Calculated properties

tetragonal digallium pentatelluride (space group I4/m) was studied in an independent-particle absorption spectrum (r2SCAN+rVV10, shifted to HSE06's gap) (remark: by direct transitions alone, 0.10 eV above the indirect gap), where its E(α = 1 μm⁻¹) equals 1.61 eV.
Within anisotropic Eliashberg theory in r2SCAN, tetragonal yttrium indium oxide (YIn₄O₆) (space group I4/mmm) (spin-orbit: if heavy) is found to have an anisotropic Eliashberg Tc with the r2SCAN functional (incl. SOC correction, if any) of 0.2 K.
Within r2SCAN+U, Ca2AgNi2(AsO4)3 (space group C2/c) is found to have a theoretical density of 4.83 g/cm^3 and an E_hull (compound itself excluded from the hull) of -6 meV/atom.
Within r2SCAN+rVV10, Na2CuSb (space group Cmcm) is found to have a bulk elastic modulus of 29 GPa.
Within Boltzmann equation in r2SCAN, tetragonal copper magnesium niobium telluride (Cu₄MgNb₂Te₈) (space group I-4m2) (temperature: 300) is found to have a direction-averaged lattice contribution to the thermal conductivity at room temperature from Boltzmann transport theory at the r2SCAN level of 2.68 W/mK, a lowest directional κL at room temperature (r2SCAN, phonon BTE) of 1.39 W/mK, a lattice thermal conductivity anisotropy ratio κ_max/κ_min at room temperature (BTE, r2SCAN) of 2.39, an average relative linewidth ⟨Γ/ω⟩ at room temperature from the r2SCAN phonon Boltzmann equation of 1.67 % and a wave-like tunneling fraction of the lattice thermal conductivity at room temperature from the Boltzmann transport equation with r2SCAN of 2.14 %.
triclinic Cu3 In6 Li3 S14 Sn2 (space group P1) was studied in r2SCAN+rVV10, where its atomic volume equals 22.3 Å³/atom.
Within DFT (r2SCAN), the (101) surface of RbIrNbO6 (space group P2) (remark: may be polar) is found to have an E_surf of 0.72 J m-2.
Th2Zn17 (space group R-3m) was studied in DFT (r2SCAN), where its theoretical density equals 8.63 g/cm^3, its E_hull (compound itself excluded from the hull) equals -21 meV/atom, its E_coh per atom equals 2.20 eV per atom and its D(EF) equals 0.21 per eV per atom.
Within DFT (r2SCAN), rhombohedral indium sulfide (In₄S₅) (space group R-3m) is found to have a G of 16 GPa and an elastic modulus (E) of 41 GPa.
Within r2SCAN+rVV10, monoclinic As2 Se1 Te2 (space group P2₁/c) is found to have a G of 12 GPa and an elastic modulus (E) of 30 GPa.
rhombohedral Ag6 Li1 Na1 Ni2 O12 Pd2 (space group R3) (temperature: 600, bands: hse06, carriers: electrons, doping: 19) was studied in perturbation theory (r2SCAN+U), where its high-frequency dielectric constant used as input to AMSET equals 11.7.
Within r2SCAN+rVV10, cubic thallium lanthanum selenide (TlLaSe₂) (space group Fd-3m) is found to have an atomic volume of 31.5 Å³/atom.
Within Boltzmann equation in PET-MAD, on a structure that the potential relaxed and DFT didn't, monoclinic sodium palladium selenide (Na₂Pd₅Se₆) (space group P2₁/c) (temperature: 300) is found to have a mean LTC at room temperature (phonon Boltzmann equation, machine-learned force field) of 0.63 W/mK, a maximum directional lattice thermal conductivity κ_lat at room temperature (BTE with MLIP force constants) of 0.67 W/mK, a Boltzmann-transport lattice thermal conductivity κl along the poorest-conducting direction at room temperature from a machine-learned force field of 0.61 W/mK, a κL,max/κL,min at room temperature (MLIP, BTE) of 1.11, a mean phonon thermal conductivity κph at room temperature for isotopically pure material (Boltzmann transport, machine-learned force field) of 0.64 W/mK and a mean ratio of phonon linewidth to phonon frequency at room temperature from the Boltzmann equation with MLIP force constants of 7.03 %.
Within Boltzmann equation in PET-MAD, on a structure that the potential relaxed and DFT didn't, Mg5SeS4 (space group R3m) (temperature: 300, grain: 20) is found to have a mean LTC at room temperature (phonon Boltzmann equation, machine-learned force field) of 18.17 W/mK, a mean phonon thermal conductivity κph at room temperature for isotopically pure material (Boltzmann transport, machine-learned force field) of 19.40 W/mK, a mean ratio of phonon linewidth to phonon frequency at room temperature from the Boltzmann equation with MLIP force constants of 0.57 %, a Λ at κ_cum/κL = 0.5 (MLP-based phonon BTE, 300 K) of 49.5 nm and a κl,avg (grain size 20 nm, 300 K, MLIP-BTE) of 5.72 W/mK.
orthorhombic magnesium zirconium nitride (Mg₃Zr₄N₇) (space group Cmmm) was studied in r2SCAN+rVV10, where its minimum plasma frequency over polarization directions equals 0.39 eV, its ratio of the two largest principal plasma energies (smaller/larger) equals 0.84, its planar-surface αs equals 66 %, its luminous transmittance in daylight (10 nm film) equals 78 %, its −Re(ε)/Im(ε) at a wavelength of 1064 nm equals 0.00 and its R(1064 nm) equals 48 %.
Within r2SCAN+rVV10, the triclinic Hf2 N2 O1(-311) surface (space group P1) is found to have an E_surf of 1.76 J m-2.
hexagonal intermetallic CoZn₃ (space group P-6m2) (double counting: fixed, bands: r2scan, kelvin: 600) was studied in r2SCAN+DMFT at 600 K with a fixed double counting (remark: with mostly assumed scattering), where its electronic contribution to the thermal conductivity of the paramagnetic phase at 600 K (DMFT) equals 51.9 W/mK.
Within phonons at Γ and the response to a field (r2SCAN), Li2Ti2NiPdIn2 (space group P-4m2) (temperature: 600, bands: hse06, carriers: holes, doping: 19) is found to have a low-frequency dielectric constant used as input to AMSET of 35.0 and a ħω_po of 29 meV.
hexagonal diamond Si (space group P63/mmc) (carriers: holes) was studied in PBEsol, with the gap widened to HSE06's, where its ion-clamped dielectric constant (Eg increased to the HSE06 value) equals 11.9 and its ε_static (Eg widened to the HSE06 value) equals 11.9.
tetragonal intermetallic ThRhPd₂ (space group P4/mmm) was studied in r2SCAN+rVV10, where its formation energy equals -0.91 eV per atom.
tetragonal intermetallic FeCoNi₂ (space group P4₂/mmc) was studied in DFT (r2SCAN), where its formation energy equals -0.10 eV per atom.
the tetragonal intermetallic CoNi₂Ga₇(111) surface (space group I4/mmm) (NSP calculation) was studied in DFT (r2SCAN), where its E_surf equals 1.15 J m-2.
Within DFT (PBEsol), trigonal N7 Si2 Ti4 (space group P-3m1) is found to have a total magnetic moment per atom of 0.00 μB per atom.
Within perturbation theory (r2SCAN), CaSn4Te5 (space group I4/m) (temperature: 600, bands: hse06, carriers: holes, doping: 19) is found to have a high-frequency dielectric constant used as input to AMSET of 30.3.
monoclinic Ag5 Cr1 Ga5 Mn4 Te15 (space group Cm) was studied in hybrid DFT (HSE06), where its E_hull (compound itself excluded from the hull) equals 34 meV/atom.
the orthorhombic Al2 B6 Fe2 Si1(041) surface (space group Cmmm) was studied in DFT (PBEsol), where its E_surf equals 1.65 J m-2.
triclinic Ca7 Cr4 O24 P2 (space group P1) was studied in r2SCAN+U, where its static εr equals 9.1.
tetragonal intermetallic LiCuAl₄ (space group P4/mmm) was studied in DFT (r2SCAN), where its formation energy equals -0.15 eV per atom.
monoclinic aluminum tin fluoride (Al₂Sn₃F₁₂) (space group C2/m) was studied in DFT (r2SCAN), where its formation energy equals -3.04 eV per atom.
Within hybrid DFT (HSE06), monoclinic B4 Be1 S7 (space group C2) (temperature: 300) is found to have a lattice thermal conductivity along the c axis at room temperature (BTE, HSE06) of 49.95 W/mK.
Within r2SCAN+rVV10, HfGeSi (space group Cmcm) is found to have a plasma frequency for light polarized along a of 4.50 eV, a ħω_p,b of 2.52 eV, a Drude plasma frequency for E ∥ c of 4.77 eV and an intraband plasma frequency maximised over crystal directions of 4.77 eV.
Within hybrid DFT (HSE06), monoclinic magnesium niobium oxide (Mg₂Nb₂O₇) (space group C2/c) (temperature: 300) is found to have a lattice contribution to the thermal conductivity at room temperature, maximum over all directions (Boltzmann transport, HSE06) of 6.94 W/mK, an average lattice thermal conductivity without isotope scattering at room temperature from the Boltzmann transport equation using HSE06 of 6.26 W/mK, a fractional four-phonon scattering rate Γ4/Γ_tot of heat-carrying phonons at room temperature from the HSE06 Boltzmann transport equation (BTE) of 4.8 %, a MFP below which phonons contribute 50% of κ_lat at room temperature (HSE06, BTE) of 25.7 nm, a lattice contribution to the a-axis thermal conductivity at room temperature (HSE06 + BTE) of 6.78 W/mK and a lattice thermal conductivity along the b axis at room temperature from the Boltzmann transport equation with HSE06 of 5.81 W/mK.